CuSnTi2 (space group P4/mmm, #123), Pd substituting for Cu, 1 in 8
functional: PBEsol
density of states within about 0.4 eV of the Fermi level: 1.028 states/eV per atom

In5La9Ru4 (space group I4/mmm, #139), neutral vacancy on the In sublattice (8-fold site), 36-atom cell
functional: HSE06
density of states within about 0.4 eV of the Fermi level: 0.598 states/eV per atom